Task: estimate the r2SCAN+rVV10 result for pseudomorphic Au on Ru(0001) (3 monolayers).
Answer: work function (WF) 5.50 eV, shortest distance between the first layer and substrate Ru atoms 2.88 angstrom, net atomic charge from Bader analysis, per first-layer atom -0.09 e, surface-layer spin moment per atom, magnitude, from Hirshfeld analysis 0.00 μB and d-band center (εd) of the topmost layer relative to EF -3.83 eV